Computed values

HSE06 gives a regular Al-O bond near the interface of amorphous Al2O3 on amorphous InGaZnO4 (0.8 Å into the amorphous Al2O3 from interface 2, total charge 0, reaction: Al-O + H2 → Al-H + H-O) (remark: one path at one site in one model; the end is hardly a minimum; not checked against measurements) a formation energy of the final state from the neutral site and gas-phase H2 of 1.31 eV.